Calculated properties

Q: What does r2SCAN give for Pd8In3Sn (P-6m2, hexagonal) (at 8 GPa)?
A: The density of states within about 0.4 eV of the Fermi level is 0.347 states/eV per atom.

Task: estimate the r2SCAN+D3(BJ) result for Ta2I2F11 (C2, monoclinic).
Answer: density of states within about 0.4 eV of the Fermi level 0.155 states/eV per atom

Task: estimate the PBEsol result for Zn2AgBiO4 (Pmc21, orthorhombic).
Answer: density of states within about 0.4 eV of the Fermi level 0.308 states/eV per atom

Task: estimate the LDA result for FeNi2 (Cmcm).
Answer: density of states within about 0.4 eV of the Fermi level 0.975 states/eV per atom, spin polarisation near the Fermi level -55.27 % and largest spin moment on one atom 2.657 μB

Q: What does PBE give for MgMnCo2Ag2 (P21/m, monoclinic)?
A: The density of states within about 0.4 eV of the Fermi level is 0.915 states/eV per atom, the spin polarisation near the Fermi level is -23.73 % and the largest spin moment on one atom is 2.881 μB.

Task: estimate the PW91 result for 4Hc-tantalum(IV) selenide (remark: doubtful).
Answer: density of states within about 0.4 eV of the Fermi level 0.656 states/eV per atom

Task: estimate the r2SCAN+rVV10 result for Co2WReO8 (P2) (remark: doubtful).
Answer: density of states within about 0.4 eV of the Fermi level 0.227 states/eV per atom, spin polarisation near the Fermi level -99.25 % and largest spin moment on one atom 2.632 μB

Task: estimate the r2SCAN result for TaNb6N7 (R-3, rhombohedral) (at 9 GPa).
Answer: density of states within about 0.4 eV of the Fermi level 0.388 states/eV per atom

Q: What does LDA+SOC give for W3NbS8 (P-6m2, hexagonal) (-1.5% biaxial strain in the (0001) plane) (remark: doubtful)?
A: The density of states within about 0.4 eV of the Fermi level is 0.193 states/eV per atom.

Q: What does r2SCAN give for Ta2Nb3MoC6 (P3m1, trigonal)?
A: The density of states within about 0.4 eV of the Fermi level is 0.364 states/eV per atom.

Task: estimate the r2SCAN result for Ta3AlC2 (P63/mmc, hexagonal) (+2.4% biaxial strain in the (10-10) plane).
Answer: density of states within about 0.4 eV of the Fermi level 0.186 states/eV per atom, energy relative to the unstrained cell 22.39 meV/atom and mean in-plane stress, positive in tension 10.96 GPa

Q: What does PBEsol give for TaCuAl10 (R-3, rhombohedral) (+2% uniaxial strain along [0001], other dimensions held)?
A: The density of states within about 0.4 eV of the Fermi level is 0.445 states/eV per atom, the energy relative to the unstrained cell is 3.460 meV/atom and the uniaxial stress, positive in tension is 3.366 GPa.